uncovered Pt(111) substrate, one impact of a neutral 14.3 eV Xe atom, incident axis tilted 45° from the surface normal, two top-layer Pt atoms 1.71 and 0.47 Å off axis, slab T = 0 K | r2SCAN molecular dynamics (remark: not checked against measurements; one trajectory, not a mean) | kinetic energy of the reflected Xe 7.72 eV | share of its energy that the reflected Xe keeps 54.0 % | exit angle of the reflected Xe (from the normal) 45 degrees | scattering angle of the reflected Xe (from its incident direction) 91 degrees